Simulation summary

According to r2SCAN-D4/SMD//B3LYP-D4 with no outer waters, the aqueous conversion of [In(CH4N2S)(H2O)5]³⁺ (octahedral, singlet, ligand bound by 1 S) to [In(CH4N2S)(H2O)6]³⁺ (pentagonal bipyramidal, singlet, ligand bound by 1 S) (balanced by liquid water; ligand, in any protonation state: thiourea) (remark: not checked against measurements) has a ΔG°(25 °C) of 15.0 kJ mol⁻¹.